Simulation summary

crystal & symmetry & case & method & remark & result \\
\hline
zinc-blende gallium antimonide & - & antisite antimony on the gallium sublattice (Sb_Ga), charge 0, atom: Sb with 4 Sb at 2.90 to 2.93 Å, part of the defect & r²SCAN ΔSCF & such values missed their lab check, which had only other elements; one k-point can split like atoms by about 0.3 eV & initial-state part of the Sb 3d shift (relative to the perfect crystal) 0.48 eV \\
indium adatom on free-standing single-layer 1T-PtS2 & - & - & r²SCAN+rVV10 & depends on the cell's size; such values missed their lab check & transition level above valence band (0/-1) 2.33 eV; transition level below conduction band (0/-1) -0.26 eV; transition level relative to the vacuum level (0/-1) -4.35 eV \\
monoclinic ZrO2 & P21/c & N on O's site next to N on O's site, charge +1, spin 1/2, on the O site with 3 Zr at a mean 2.09 Å and the O site with 3 Zr at a mean 2.09 Å, about C1 symmetry, nucleus: Zr with 6 O at 2.09 to 2.27 Å and 1 N at 2.22 Å, 3.03 Å from the atom with the most spin & DFT-HSE06 & - & net f spin on the atom (in its PAW sphere) 0.001 electrons \\
4H-silicon carbide & - & complex of aluminum replacing silicon and a vacant carbon site (Al_Si–Va_C), ground-state configuration in each charge state & DFT-HSE06 & the spin is unsure; not checked against measurements & relaxation volume (charge -1, Fermi level at the valence band top) 0.8 Å³; relaxation volume (charge -1, Fermi level at the conduction band bottom) 0.5 Å³; slope of the formation energy with tensile biaxial strain in the (001) plane (charge -1, Fermi level at the valence band top) 144 meV/%; slope of the formation energy with tensile strain under uniaxial stress along [100] (charge -1, Fermi level at the valence band top, minimum over orientations) 23 meV/%; slope of the formation energy with tensile strain under uniaxial stress along [100] (charge -1, Fermi level at the valence band top, maximum over orientations) 125 meV/% \\
Si(111), with one Cl on each top Si atom & - & one impact of a neutral 25 eV Ar atom, incident along the normal, aimed at a point 0.1 Å from the highest Si atom, on a line that passes 0.10 Å from Cl 2.1 Å above the top and 0.10 Å from Si at the top, slab at 0 K & r²SCAN+rVV10 on r²SCAN geometries & not checked against measurements; one trajectory, not a mean & lasting energy change (of the relaxed slab and whatever left it, at rest, over the untouched slab and the free projectile) 7.07 eV \\
wurtzite aluminum nitride & P63mc & lithium replacing aluminum (Li_Al), overall spin moment 2 μB when the defect charge is 0, 1 μB when it is -1 & DFT-HSE06 & such values missed their lab check & relaxation energy (charge 0, from the geometry of charge -1) 0.66 eV; Huang Rhys factor (charge 0, from the geometry of charge -1) 10; effective phonon energy (charge 0, along the 0/-1 configuration coordinate) 55 meV; relaxation energy (charge -1, from the geometry of charge 0) 0.73 eV; Huang Rhys factor (charge -1, from the geometry of charge 0) 10; effective phonon energy (charge -1, along the 0/-1 configuration coordinate) 62 meV \\
rock-salt MgO with 1 B and 1 Li on Mg sites in a 16-formula-unit supercell & - & most stable configuration found, fully relaxed, monoclinic Cm, pseudocubic a ≤ b ≤ c & DFT (LDA) & the same calculation in r2SCAN+rVV10 missed its lab check & soft-mode frequency along a 446 cm-1; soft-mode frequency along b 446 cm-1; soft-mode frequency along c 396 cm-1; soft-mode share of the ionic permittivity along a 0.12; soft-mode share of the ionic permittivity along b 0.12; soft-mode share of the ionic permittivity along c 0.12 \\
rhodium aluminide & Pm-3m & vacancy-mediated lanthanum diffusion, occupying the Rh lattice site, associated with a missing Rh atom & DFT-r2SCAN & - & Bader charge of La (in the lowest state) 0.82 e; magnetic moment of La (in the lowest state) 0 μB; relaxation volume (in the lowest state) 17.8 Å³; shortest La-Al distance (in the lowest state) 2.77 Å; shortest La-Rh distance (in the lowest state) 2.81 Å \\
amorphous-phase InGaZnO4 & - & O atom (bonded to 1 In and 3 Zn; 2.90 Å from the defect) at an O vacancy with one H 2.7 Å away (charge -1; as H on metal; the missing O was bonded to 1 In and 3 Zn; the metals nearest to the vacant site are In at 1.4 Å, Zn at 2.2 Å, Zn at 2.4 Å, Zn at 3.0 Å and In at 3.2 Å) & DFT-r2SCAN & such values missed their lab check; a learned potential made the glass; metals trap two of the electrons, and in HSE06 such forms are almost never as stable as charge +1; includes a lasting rearrangement of the glass & quadrupole coupling C_Q of ¹⁷O 1.02 MHz; field-gradient asymmetry η 0.57 \\
α-cristobalite SiO2(101) with 4.9 single silanols per nm² & - & band of the bend of CH bonded to two C (mixed with the skeletal bend at C bonded to two C and Si; the 7th highest in wavenumber of 8 such; one mode per cell) at the reacting site after the step O-H* + SiPh(OMe)3 → O-SiPh(OMe)2* + MeOH, 1.6 nm² cell & r²SCAN+rVV10 & the product may have lower forms & share of the named motion in the band 44 % \\
Ge(100)-(2×1) bearing one H and one SH per dimer, with the SH groups lined up along one side of the row & - & etch step (*Ge)2(*GeH)Ge(SH) + H2O(g) + H2O(g) → (*Ge)2Ge(OH)(SH) + *GeH2 + H2O(g) (H2O breaking the Ge-Ge dimer bond, with a second H2O as the proton's relay), starting bond lengths at the Ge site: S 2.26, Ge 2.45, Ge 2.46, Ge 2.50 Å, 1.28 nm² cell & transition-state theory on r²SCAN+rVV10 & this method missed its lab check on barriers & log10 of the rate constant of crossing the barrier in s⁻¹ (from the adsorbed state, 25 °C) -12.0; log10 of the rate constant of crossing the barrier in s⁻¹ (from the adsorbed state, 250 °C) -1.8; log10 of the rate constant of crossing the barrier in s⁻¹ (from the adsorbed state, 600 °C) 3.6 \\
reaction SiH3N(CH3)2* → N(CH3)2* + SiH3* on Ni/Si-terminated NiSi(111) precovered with 3.5 N(CH3)2 per nm² & - & simulation cell of 1.16 nm² in the surface plane & rev-vdW-DF2 & the barrier may be far too high, as the path may not begin at the reactant's lowest pose; the layer rearranges into a higher form than its reference, and a lower one may exist; getting through the layer probably has a higher barrier & N-Si distance in the transition state (breaking bond) 2.67 Å; magnitude of the transition state's imaginary frequency (rigid slab) 81 cm-1; net Bader charge on the adsorbate in the transition state -0.81 e; zero-point correction to the forward barrier 0.01 eV \\
the reaction SiH2Br2* → SiH2Br* + Br* on Sc/Si-terminated ScSi(010) (axes c < a < b) & - & - & harmonic transition-state theory on RPBE//rev-vdW-DF2 & a bond is so stretched that an adsorbate may be little more than its pieces; it probably has a faster way to split; no saddle was found on the path & log10 of the backward rate constant in s⁻¹ (300 °C, per site at unit coverages) 6.5 \\
ring ligand detachment from adsorbed Ti(cyclo[CCHCHCHCH]) to form Ti* and cyclo[CCHCHCHCH]* on the mixed N–Ti termination of TiN(100) & - & - & optB88-vdW//rev-vdW-DF2 & the same calculation in rev-vdW-DF2 missed its lab check & activation barrier from the adsorbed reactant 2.87 eV \\
R3m phase of InGaZnO4 with tantalum impurities occupying 4% of the indium lattice sites (4.9×10²⁰ per cm³) & - & Ga and Zn segregated into different layers, q = 0 dopants in a periodic supercell, cell fixed at the host r2SCAN lattice, dopant site 3m & DFT-r2SCAN & not checked against measurements & mean nearest-neighbor distance of Ta 2.017 Å; shortest nearest-neighbor distance of Ta 1.986 Å; longest nearest-neighbor distance of Ta 2.047 Å; displacement of Ta from the lattice site 0.08 Å; mean nearest-neighbor distance of the replaced atom in the undoped host 2.188 Å \\
gaseous TeHPh & - & name: hydrido(phenyl)tellurium & G0W0@ωB97X-D3(BJ)//ωB97X-D3(BJ) & - & binding energy of occupied level 1 (counted from the highest, with levels of like energy grouped) 8.2 eV \\